DFT results

- amorphous mixed oxide of indium, gallium and zinc in the atomic proportions 1:4:1, O atom (bonded to 2 In and 1 Ga; 2.82 Å from the defect) at an O vacancy holding one H (charge +1; as H on metal; the missing O was bonded to 1 In and 2 Ga; nearest metals Ga at 1.7 Å, Ga at 1.9 Å, In at 2.2 Å, Ga at 3.4 Å and In at 3.4 Å): LAK on r2SCAN geometries (remark: such values missed their lab check; a learned potential made the glass) ¹⁷O quadrupole coupling constant (C_Q) 4.44 MHz
- InGaZnO$_{4}$ quenched into the amorphous state at 270 K ps⁻¹, O atom (bonded to 2 In and 2 Zn; 3.39 Å from the defect) at interstitial H (charge +1; as a hydroxyl; nearest metals In at 2.5 Å, Zn at 2.5 Å, Zn at 2.7 Å, Zn at 2.7 Å and In at 2.7 Å): HSE06 on r2SCAN geometries (remark: such values missed their lab check; a learned potential made the glass) ¹⁷O quadrupole coupling constant (C_Q) -2.40 MHz
- amorphous mixed oxide of indium, gallium and zinc in the atomic proportions 4:1:1, O atom (bonded to 2 In and 1 Zn; 3.97 Å from the defect) at interstitial H (charge -1; as H on metal; nearest metals In at 1.8 Å, Zn at 2.1 Å, In at 2.6 Å, Zn at 2.8 Å and In at 3.0 Å): HSE06 on r2SCAN geometries (remark: such values missed their lab check; a learned potential made the glass; usually not the lowest form at this charge) ¹⁷O quadrupole coupling constant (C_Q) 5.58 MHz
- In-Zn-O in the amorphous phase (In:Zn at. ratio 1:3), O atom (bonded to 1 In and 3 Zn; 3.31 Å from the defect) at an O vacancy (charge 0; the missing O was bonded to 4 Zn; nearest metals Zn at 1.5 Å, Zn at 1.9 Å, Zn at 2.2 Å, Zn at 2.3 Å and Zn at 3.3 Å): HSE06 on r2SCAN geometries (remark: such values missed their lab check; a learned potential made the glass; includes a lasting rearrangement of the glass) ¹⁷O quadrupole coupling constant (C_Q) 2.82 MHz
- amorphous mixed oxide of indium, gallium and zinc in the atomic proportions 1:3:2, O atom (bonded to 2 Ga and 1 Zn; 2.50 Å from the defect) at interstitial H (charge -1; as H on metal; nearest metals Ga at 1.6 Å, Zn at 1.8 Å, Ga at 3.0 Å, Ga at 3.3 Å and Zn at 3.4 Å): LAK on r2SCAN geometries (remark: such values missed their lab check; a learned potential made the glass; usually not the lowest form at this charge) ¹⁷O quadrupole coupling constant (C_Q) 4.84 MHz
- amorphous mixed oxide of indium, gallium and zinc in the atomic proportions 10:1:1, O atom (bonded to 4 In; 3.32 Å from the defect) at interstitial H (charge +1; as a hydroxyl; nearest metals In at 2.5 Å, In at 2.6 Å, In at 2.8 Å, In at 2.9 Å and In at 2.9 Å): r2SCAN meta-GGA (remark: such values missed their lab check; a learned potential made the glass; the structure isn't a minimum in HSE06; includes a lasting rearrangement of the glass) ¹⁷O quadrupole coupling constant (C_Q) -2.83 MHz, electric field gradient asymmetry parameter 0.07
- Ga-Zn-O in the amorphous phase (Ga:Zn at. ratio 1:1), O atom (bonded to 2 Ga and 1 Zn; 3.46 Å from the defect) at interstitial H (charge -1; as a hydroxyl; nearest metals Ga at 2.3 Å, Zn at 2.5 Å, Zn at 2.8 Å, Zn at 2.9 Å and Zn at 3.0 Å): r2SCAN meta-GGA (remark: such values missed their lab check; a learned potential made the glass; metals trap two of the electrons, and in HSE06 such forms are almost never as stable as charge +1; includes a lasting rearrangement of the glass; the sign means little, as η is near 1) ¹⁷O quadrupole coupling constant (C_Q) 4.40 MHz, electric field gradient asymmetry parameter 0.92
- amorphous In-Ga-Zn oxide (In:Ga:Zn = 1:1:2), O atom (bonded to 2 In and 2 Zn; 3.86 Å from the defect) at interstitial H (charge -1; as H on metal; nearest metals Zn at 1.7 Å, In at 1.9 Å, Zn at 3.2 Å, Ga at 3.3 Å and Ga at 3.3 Å): LAK on r2SCAN geometries (remark: such values missed their lab check; a learned potential made the glass; usually not the lowest form at this charge) ¹⁷O quadrupole coupling constant (C_Q) 2.93 MHz